Calculated properties

CrFe$_6$Ge$_6$ (P6/mmm); r2SCAN meta-GGA; ΔE$_f$: -0.03 eV per atom
W$_2$VTe$_4$Se$_2$ (P3m1); HSE06 hybrid DFT (remark: doubtful: it includes the strain energy of another functional's geometry); ΔE$_f$: -0.36 eV per atom
Mg$_5$RhAg (P4/mmm); r2SCAN meta-GGA; ΔE$_f$: -0.20 eV per atom
NiAg$_6$Al (P4/mmm); DFT-LDA (remark: doubtful: it includes the strain energy of another functional's geometry); ΔE$_f$: 0.05 eV per atom
La$_2$CoPtGa$_4$Al$_8$ (I4/mmm); r²SCAN+rVV10; ΔE$_f$: -0.67 eV per atom
NiAg$_6$ (R$\bar{3}$m); DFT (PBEsol); ΔE$_f$: 0.14 eV per atom
NbNi$_2$Pt$_3$Al$_2$ (P3m1); r2SCAN meta-GGA; ΔE$_f$: -0.63 eV per atom
InSbTe2 (R3m); SCAN (remark: doubtful: it includes the strain energy of another functional's geometry); ΔE$_f$: -0.13 eV per atom
CoGaO$_3$ (P6$_3$/mmc); RPA@r²SCAN; ΔE$_f$: -1.53 eV per atom
HfNbS$_2$Te$_2$ (P3m1); rVV10; ΔE$_f$: -0.95 eV per atom
W$_2$RuPt$_9$ (P4/mmm); DFT (PBEsol); ΔE$_f$: -0.07 eV per atom
TiRu$_4$Al$_3$ (P4/mmm); RPA@r²SCAN; ΔE$_f$: -0.70 eV per atom
LiAgGa$_2$Sn$_2$Se$_8$ (Imm2); DFT (PBEsol); ΔE$_f$: -0.46 eV per atom
Na$_2$MgH$_4$ (I4/mmm); optB86b-vdW; ΔE$_f$: -0.26 eV per atom
Al$_4$As$_3$Sb (P$\bar{4}$m2); r2SCAN meta-GGA; ΔE$_f$: -0.51 eV per atom
MnRuGe (P63/mmc); RPA@PBEsol (remark: doubtful: it includes the strain energy of another functional's geometry); ΔE$_f$: -0.17 eV per atom
Cd$_5$Be$_3$Se$_6$Te$_2$ (R3m); r2SCAN meta-GGA; ΔE$_f$: -0.60 eV per atom
WGaCl$_6$ (F$\bar{4}$3m); DFT-LDA; ΔE$_f$: -0.99 eV per atom
VSb$_3$Te$_8$ (R$\bar{3}$m); rev-vdW-DF2; ΔE$_f$: -0.09 eV per atom
Al$_5$As$_4$Sb (R$\bar{3}$m); PET-OMAD-S (machine-learned potential); ΔE$_f$: -0.18 eV per atom
Hf2SnSiO8 (Imm2); r2SCAN meta-GGA; ΔE$_f$: -3.03 eV per atom
YCuNiGe$_2$ (I$\bar{4}$m2); DFT (PBEsol); ΔE$_f$: -0.66 eV per atom
antimony sesquioxide (Sb$_2$O$_3$) (P2$_1$/c); optB88-vdW (remark: doubtful: it relaxed to a cell whose proportions differ from the given one's by over 8%); ΔE$_f$: -1.40 eV per atom [experiment: Sb4O6 (cubic, Fd-3m): formation enthalpy -1440.6 kJ/mol, or -1.4931 eV/atom (298 K)]
Cd$_7$In$_3$O$_2$ (Cmmm); MACE-MPA-0 (machine-learned potential); ΔE$_f$: -0.24 eV per atom